Within transition-state theory on r2SCAN+rVV10 (no better than guessing on published processes), the initial uptake of (benzene)(1,3-cyclohexadiene)ruthenium after the inhibitor (dimethylamino)trimethylsilane (100 Pa; a full layer wherever it stays) on bare TiN(100) surface versus an amorphous SiO2 surface with 4.1 OH per nm² (at 10 Pa precursor) (remark: this method missed its lab check on sticking probabilities; first steps on ideal surfaces, not a film's selectivity; one patch of a glass that a learned potential made; the limits are for a further step that takes 1 s or no time; the slab has a lower form; this approach missed its lab check on selectivity; uptake on SiO2 is rough; uptake on TiN(100) may be too high) is found to have a lower-bound estimate of the decadic logarithm of the uptake-rate ratio of TiN(100) to SiO2 at 150 °C of 39.9, a lower-bound estimate of the decadic logarithm of the uptake-rate ratio of TiN(100) to SiO2 at 250 °C of 33.4, an upper limit of log10 of the uptake rate on TiN(100) over that on SiO2 at 150 °C of 48.5 and an upper limit of log10 of the uptake rate on TiN(100) over that on SiO2 at 250 °C of 42.9.